{"formula": "YScZn", "sg": "P63/mmc", "xc": "r²SCAN", "states at the Fermi level [per eV per atom]": 0.24}
{"formula": "Cu3Rh2Ni4", "sg": "C2/m", "xc": "r²SCAN", "states at the Fermi level [per eV per atom]": 0.93}
{"formula": "TiHoGe", "sg": "P4/nmm", "xc": "r²SCAN", "states at the Fermi level [per eV per atom]": 0.38}
{"formula": "Al4CoU", "sg": "P-62m", "xc": "r²SCAN", "states at the Fermi level [per eV per atom]": 0.53}
{"formula": "Sn2V5Ti", "sg": "P-4m2", "xc": "r²SCAN", "states at the Fermi level [per eV per atom]": 0.53}
{"formula": "CeSi5", "sg": "Immm", "xc": "r²SCAN", "states at the Fermi level [per eV per atom]": 0.53}
{"formula": "Y3Te2S", "sg": "P-3m1", "xc": "r2SCAN+rVV10", "states at the Fermi level [per eV per atom]": 0.69}
{"formula": "Sn2Pd4Sr3As2", "sg": "P-3m1", "xc": "r²SCAN", "states at the Fermi level [per eV per atom]": 0.26}
{"formula": "U3Na2Po6", "sg": "C2/m", "xc": "r2SCAN+rVV10", "states at the Fermi level [per eV per atom]": 0.48}
{"formula": "DyNi2B2C", "sg": "I4/mmm", "xc": "r²SCAN", "states at the Fermi level [per eV per atom]": 0.53}
{"formula": "In2AuY", "sg": "P4/mmm", "xc": "r²SCAN", "states at the Fermi level [per eV per atom]": 0.43}
{"formula": "AuNi4Pu", "sg": "F-43m", "xc": "r²SCAN", "states at the Fermi level [per eV per atom]": 0.54}
{"formula": "CoYSi3", "sg": "Cmmm", "xc": "r²SCAN", "states at the Fermi level [per eV per atom]": 0.51}
{"formula": "Al4Zn3Ag", "sg": "C2/m", "xc": "r²SCAN", "states at the Fermi level [per eV per atom]": 0.33}
{"formula": "Pd2RhSe2", "sg": "Ibam", "xc": "r²SCAN", "states at the Fermi level [per eV per atom]": 0.40}
{"formula": "Au4AgHf", "sg": "C2/m", "xc": "r²SCAN", "states at the Fermi level [per eV per atom]": 0.48}
{"formula": "CuRh2Mg3", "sg": "P4/mmm", "xc": "r²SCAN", "states at the Fermi level [per eV per atom]": 0.32}
{"formula": "PdFe4W", "sg": "F-43m", "xc": "r²SCAN", "states at the Fermi level [per eV per atom]": 0.69}
{"formula": "Pr5Sn3", "sg": "I4/mcm", "xc": "r²SCAN", "states at the Fermi level [per eV per atom]": 0.78}
{"formula": "GaTa4P", "sg": "P4/mcc", "xc": "r²SCAN", "states at the Fermi level [per eV per atom]": 0.48}
{"formula": "In4Sc3Y2", "sg": "Pnma", "xc": "r²SCAN", "states at the Fermi level [per eV per atom]": 0.70}
{"formula": "Ba6Au2P", "sg": "Pnnm", "xc": "r²SCAN", "states at the Fermi level [per eV per atom]": 0.82}
{"formula": "ScCo2ZnGe2", "sg": "P-3m1", "xc": "r²SCAN", "states at the Fermi level [per eV per atom]": 0.54}
{"formula": "Nb3Mo13", "sg": "Pm-3m", "xc": "r²SCAN", "states at the Fermi level [per eV per atom]": 0.52}